DFT results

amorphous-phase InGaZnO4, Ga atom (bonded to 5 O at 1.86 to 2.01 Å), quenched, defect-free, sample ID 6 by HSE06 on r²SCAN geometries (remark: such values missed their lab check; a learned potential made the glass) => gallium-71 quadrupolar coupling C_Q 13.4 MHz